compound  space group  system  functional  remark  result
1T-Nb2CS2  P-3m1  -  r²SCAN  doubtful: it includes the strain energy of another functional's geometry  heat of formation -1.06 eV/atom
STO (SrTiO3)  P4/mmm, tetragonal  nitrogen on the oxygen site (N_O) (site 2 of 2), 5.56% N doping, +1% biaxial strain in the (001) plane  GGA-PBEsol  -  total spin magnetic moment of the cell 1 μB; largest on-site spin moment 0.471 μB